[PET-OMat-S (machine-learned potential)] monoclinic AlGa3N2As2 (No. 6), -1% isotropic strain within the (001) plane: energy relative to the unstrained cell = 1.947 meV/atom, mean in-plane stress, positive in tension = -1.857 GPa
[PET-OMat-S (machine-learned potential)] B5AlP5As (P3m1), -1.5% uniaxial strain along [11-20]: energy relative to the unstrained cell = 2.524 meV/atom, uniaxial stress, positive in tension = -4.020 GPa
[DFT (PBEsol)] antifluorite magnesium germanide (No. 225), +1% isotropic strain within the (111) plane: energy relative to the unstrained cell = 1.567 meV/atom, mean in-plane stress, positive in tension = 1.204 GPa
[rVV10] triclinic C3H3N7O3 (No. 2), -0.8% isotropic strain within the (100) plane: energy relative to the unstrained cell = 0.145 meV/atom, mean in-plane stress, positive in tension = -0.257 GPa
[DFT (PBEsol)] cubic Si3As4 (No. 215), uniaxial [111] strain of -4.5%, laterally clamped: energy relative to the unstrained cell = 19.61 meV/atom, uniaxial stress, positive in tension = -6.812 GPa
[PET-OMat-S (machine-learned potential)] In3Ga2P2As3 (Imm2), -3.6% biaxial strain in the (010) plane, other dimensions held: energy relative to the unstrained cell = 31.36 meV/atom, mean in-plane stress, positive in tension = -5.767 GPa
[PET-OMAD-S+D3(BJ) (machine-learned potential)] tetragonal CS2 (carbon disulfide) (No. 136), +1.5% isotropic strain within the (001) plane (remark: doubtful: it relaxed to a cell whose proportions differ from the given one's by over 8%): energy relative to the unstrained cell = 0.663 meV/atom, mean in-plane stress, positive in tension = 0.168 GPa
[rev-vdW-DF2] WMo3Se3Te5 (P3m1), +3% biaxial strain in the (0001) plane, other dimensions held (remark: doubtful): energy relative to the unstrained cell = 21.25 meV/atom
[DFT (r2SCAN)] hexagonal InScK2O4 (No. 187), +2% isotropic strain within the (0001) plane: energy relative to the unstrained cell = 8.680 meV/atom, mean in-plane stress, positive in tension = 4.983 GPa
[vdW-DF-cx] trigonal PbCa2Cl6 (No. 162), -0.75% isotropic strain within the (0001) plane: energy relative to the unstrained cell = 0.468 meV/atom, mean in-plane stress, positive in tension = -0.351 GPa
[PET-OMat-S (machine-learned potential)] Ta3VC4 (Pm-3m), +1.6% uniaxial strain along [001], other dimensions held: energy relative to the unstrained cell = 5.022 meV/atom, uniaxial stress, positive in tension = 9.079 GPa
[PET-OMAD-S (machine-learned potential)] chalcopyrite zinc tin arsenide (No. 122), +0.8% [110] uniaxial strain: energy relative to the unstrained cell = 0.346 meV/atom, uniaxial stress, positive in tension = 0.581 GPa